Computed values

DFT-r2SCAN run on SrSnP, thin (100)-oriented layer, ≈9-Å-thick layer with the outermost Sn substituted by Al, indices in the ordered crystal's lattice basis finished: electron work function = 3.08 eV
DFT-PBE run on monoclinic HfNbN2(010) surface (C2/m, No. 12), slab thickness = 6.1 Å finished: electron work function = 3.89 eV
DFT-PBE run on trigonal HfWN2(10-10) surface (P-3m1, No. 164), slab thickness = 5.0 Å finished: electron work function = 3.68 eV
DFT-PBEsol run on orthorhombic ZrPtSi2(010) surface (Pmc21, No. 26), slab thickness = 6.9 Å finished: electron work function = 3.06 eV
DFT (LDA) run on rhombohedral cobalt monoaluminide (CoAl) (R-3m, No. 166), (11-20)-oriented surface, slab thickness = 4.1 Å finished: electron work function = 4.20 eV
DFT-PBEsol run on FeB-type titanium monosilicide(100) surface, slab thickness = 6.5 Å finished: electron work function = 3.01 eV
HSEsol run on Te (P3121), (0001) surface, 10.0 Å film finished: electron work function = 4.84 eV; vs experiment: Te (P3121): work function 4.73 eV (approximate, photoelectric threshold)
DFT-PBEsol run on GaAl (Aem2), (100) surface, 18.3 Å film finished: electron work function = 4.24 eV
DFT-PBE run on ZrSi2-type hafnium digermanide(001) surface, slab thickness = 3.8 Å finished: electron work function = 4.32 eV
DFT-PBE run on Ge4Se3S, Sb substituting for S in a sheet, 1 in 4 finished: electron work function = 4.62 eV
DFT-r2SCAN run on epsilon-HfH2 (I4/mmm), (100) surface, 3.5 Å film finished: electron work function = 2.99 eV
DFT-PBE run on orthorhombic Pd2Ga(010) surface (Pnma, No. 62), slab thickness = 4.1 Å finished: electron work function = 4.69 eV